First-principles data

GaAg3Y2 in No. 25 was studied in DFT-r2SCAN, where its spectral extent of optical hyperbolicity equals 0.00 eV and its average interband dielectric loss factor ε″ over the 800–2500 nm band equals 38. CoMgGe in No. 129 was studied in DFT-r2SCAN, where its spectral extent of optical hyperbolicity equals 0.00 eV and its average interband dielectric loss factor ε″ over the 800–2500 nm band equals 21. Within DFT-r2SCAN, Ga2ZnAg2Mg in No. 11 is found to have a spectral extent of optical hyperbolicity of 0.00 eV and an average interband dielectric loss factor ε″ over the 800–2500 nm band of 55. Within DFT-r2SCAN, Zn2PtBa in No. 63 is found to have a spectral extent of optical hyperbolicity of 0.00 eV and an average interband dielectric loss factor ε″ over the 800–2500 nm band of 30. Ga2In2Ag in No. 127 was studied in DFT-r2SCAN, where its spectral extent of optical hyperbolicity equals 0.00 eV and its average interband dielectric loss factor ε″ over the 800–2500 nm band equals 81. Within DFT-r2SCAN, GaCuTa in No. 38 is found to have a spectral extent of optical hyperbolicity of 0.00 eV and an average interband dielectric loss factor ε″ over the 800–2500 nm band of 46. Within r2SCAN+rVV10, Y4AsTe3 in I4/mmm is found to have a spectral extent of optical hyperbolicity of 0.00 eV and an average interband dielectric loss factor ε″ over the 800–2500 nm band of 14. Within DFT-r2SCAN, TaW4Mo in P21/m is found to have a spectral extent of optical hyperbolicity of 0.00 eV and an average interband dielectric loss factor ε″ over the 800–2500 nm band of 30. AlGa2In2 in No. 127 was studied in DFT-r2SCAN, where its spectral extent of optical hyperbolicity equals 0.00 eV and its average interband dielectric loss factor ε″ over the 800–2500 nm band equals 91. Cu5NiLa2 in No. 63 was studied in DFT-r2SCAN, where its spectral extent of optical hyperbolicity equals 0.00 eV and its average interband dielectric loss factor ε″ over the 800–2500 nm band equals 46. GaPt5Mg2 in No. 55 was studied in DFT-r2SCAN, where its spectral extent of optical hyperbolicity equals 0.00 eV and its average interband dielectric loss factor ε″ over the 800–2500 nm band equals 40. SrCaGa2N2 in P4mm was studied in DFT-r2SCAN, where its spectral extent of optical hyperbolicity equals 0.26 eV and its average interband dielectric loss factor ε″ over the 800–2500 nm band equals 9.1. Sn4GaPd3Sr2 in No. 115 was studied in DFT-r2SCAN, where its spectral extent of optical hyperbolicity equals 0.00 eV and its average interband dielectric loss factor ε″ over the 800–2500 nm band equals 36. Cu2PdMg2 in No. 166 was studied in DFT-r2SCAN, where its spectral extent of optical hyperbolicity equals 0.00 eV and its average interband dielectric loss factor ε″ over the 800–2500 nm band equals 43. Rh3Mo2V in No. 65 was studied in DFT-r2SCAN, where its spectral extent of optical hyperbolicity equals 0.00 eV and its average interband dielectric loss factor ε″ over the 800–2500 nm band equals 39. Within DFT-r2SCAN, RhNiLa in No. 74 is found to have a spectral extent of optical hyperbolicity of 0.00 eV and an average interband dielectric loss factor ε″ over the 800–2500 nm band of 41. Ag2Pd4La3 in No. 12 was studied in DFT-r2SCAN, where its spectral extent of optical hyperbolicity equals 0.00 eV and its average interband dielectric loss factor ε″ over the 800–2500 nm band equals 36. Within DFT-r2SCAN, InCd3Ba2 in No. 8 is found to have a spectral extent of optical hyperbolicity of 0.00 eV and an average interband dielectric loss factor ε″ over the 800–2500 nm band of 34. Within DFT-r2SCAN, Zr8C4N3 in C2/m is found to have a spectral extent of optical hyperbolicity of 0.00 eV and an average interband dielectric loss factor ε″ over the 800–2500 nm band of 27. Cu4ZnAl3 in Pmma was studied in DFT-r2SCAN, where its spectral extent of optical hyperbolicity equals 0.00 eV and its average interband dielectric loss factor ε″ over the 800–2500 nm band equals 26. Within DFT-r2SCAN, TiZr2ScO in No. 123 is found to have a spectral extent of optical hyperbolicity of 0.00 eV and an average interband dielectric loss factor ε″ over the 800–2500 nm band of 42. Within DFT-r2SCAN, AlPd5Zr in No. 123 is found to have a spectral extent of optical hyperbolicity of 0.00 eV and an average interband dielectric loss factor ε″ over the 800–2500 nm band of 7.8. CaLaMg4Pt2 in Amm2 was studied in DFT-r2SCAN, where its spectral extent of optical hyperbolicity equals 0.00 eV and its average interband dielectric loss factor ε″ over the 800–2500 nm band equals 41. Within DFT-r2SCAN, InZnCu2S4 in No. 121 is found to have a spectral extent of optical hyperbolicity of 0.03 eV and an average interband dielectric loss factor ε″ over the 800–2500 nm band of 3.3.